crystal	space group	case	functional	remark	E_form of the lowest-energy stoichiometric antisite pair [eV]
monoclinic GeVTe6	No. 12	-	r2SCAN+rVV10	-	0.68
zinc-blende CdTe	F-43m	elements: metals	r2SCAN	-	4.89
monoclinic Mg2Sn2As3P	No. 5	-	r2SCAN+rVV10	-	0.81
trigonal Pt2HgPo3	No. 164	-	r2SCAN	-	0.99
ScGeSe	P4/nmm	-	r2SCAN	-	2.68
monoclinic CdPbSbP	No. 9	-	r2SCAN+rVV10	-	0.45
tetragonal Ni2PdSe2	No. 139	-	r2SCAN	-	0.50
tetragonal Mn2AgZn9	No. 123	-	r2SCAN	-	-0.04
orthorhombic ScTeSe	No. 63	-	r2SCAN+rVV10	-	2.90
orthorhombic ZrMnGe	No. 62	-	r2SCAN	-	2.58
ScTe2	Immm	-	r2SCAN+rVV10	-	1.86
Au12ZnIn3	Pmm2	-	r2SCAN	-	-0.01
TlInS2-III	P63/mmc	-	r2SCAN+rVV10	-	1.98
tetragonal CdAs2	No. 98	elements: metals	r2SCANh	-	2.54
tetragonal YMn2Si2	No. 139	-	r2SCAN	-	2.43
trigonal GdSnSbO6	No. 149	elements: metals	r2SCAN	-	0.26
tetragonal NaZnP	No. 129	-	r2SCAN	-	2.23
orthorhombic YInTe3	No. 40	-	r2SCAN+rVV10	-	1.11
Cu2BeGeTe4	I-4	-	r2SCAN	-	0.32
tetragonal Ag2MgGeS4	No. 82	elements: metals	r2SCAN+rVV10	-	0.36
Sc2MgGa2	P4/mbm	-	r2SCAN	-	0.90
hexagonal Hf2Ge	No. 189	-	r2SCAN	-	4.44
hexagonal Hf6CoBi2	No. 189	-	r2SCAN	-	2.11
Tb4CuS3	R-3m	elements: metals	r2SCAN	another defect is cheaper	4.77